Calculated properties

Sr3Pd4Sn7 (C2/m) was studied in DFT (r2SCAN), where its number of 4d electrons per palladium atom in filled states equals 9.4, its occupied Pd 4d band center relative to the Fermi level equals -3.23 eV, its number of 5s electrons per tin atom in filled states equals 1.5, its occupied Sn 5s band center relative to the Fermi level equals -7.27 eV, its number of 5p electrons per tin atom in filled states equals 2.9 and its occupied Sn 5p band center relative to the Fermi level equals -2.80 eV.